- Ta$_5$Nb$_5$Rh$_2$ (space group C2/m, #12): r2SCAN Fermi-level DOS including spin-orbit effects 0.61 per eV per atom, cohesive energy with SOC 6.85 eV/atom
- ThCd3 (space group P63/mmc): r2SCAN Fermi-level DOS including spin-orbit effects 0.45 per eV per atom